{"formula": "cubic ReMgSrBaO6", "sg": "F-43m", "case": "+1.5% axial strain along [001] at fixed cross-section", "xc": "PET-OMat-S (machine-learned potential)", "strain energy per atom [meV/atom]": 1.789, "σ_uniaxial (tensile > 0) [GPa]": 2.796}
{"formula": "monoclinic ScYSi2O7", "sg": "C2", "xc": "PBE", "theoretical band gap [eV]": 4.83}
{"formula": "WS2", "case": "nanosheet, at the lattice parameters of WSe2", "xc": "PBE", "theoretical band gap [eV]": 0.89}
{"formula": "monoclinic NbTaLaYO8", "sg": "P2", "xc": "r²SCAN", "ΔEf [eV/atom]": -3.53}